Computed values

Q: What does DD-r2SCAN + one-dimensional multiphonon theory with HSE06 coupling give for Sb on Hf's site in HfZrO4 [Pc] (net spin 1 μB at charge -2 and 0 μB at charge -3, in a metastable form at charge -3) (remark: one charge is never the lowest (negative U); the same atoms are lower as another defect; from an extrapolated curve; such values missed their lab check badly, and real capture can be far faster)?
A: The electron capture cross section by direct multiphonon emission at 300 K for the defect in charge state -2 is 4.7e-19 cm².

Q: What does rev-vdW-DF2 give for the reaction Ru(chd)(CO)3* → Ru(cyclo[CH2CHCHCHCHCH])(CO)3* + H* on Ru/Si-terminated CsCl-type RuSi(110) (chd: 1,3-cyclohexadiene) (remark: this method puts whole depositions too far uphill; an adsorbate's ring lies on the surface, and has nearly left its metal)?
A: The ΔE_rxn (species adsorbed separately) is 0.03 eV.